Computed values

[r²SCAN+rVV10] free-standing (100) film of 8 cation layers cut from body-centred tetragonal (P42/mnm) AlN, indices based on a 5.3 × 5.3 × 3.1 Å unit cell, bare surfaces (remark: not checked against measurements): average Bader charge on the cations of cation plane 1, counting inwards from the surface (mean of the two sides) = 2.39 e, average Bader charge on the cations of cation plane 2, counting inwards from the surface (mean of the two sides) = 2.42 e, average Bader charge on the cations of cation plane 3, counting inwards from the surface (mean of the two sides) = 2.42 e, average Bader charge on the cations of cation plane 4, counting inwards from the surface (mean of the two sides) = 2.42 e